[LDA] Pd2ScSi2 (I4/mmm): N(E) within ~0.2 eV of EF = 0.575 states/eV per atom
[PBEsol] HfPRh (P-62m): formation energy from the elements = -1.25 eV atom⁻¹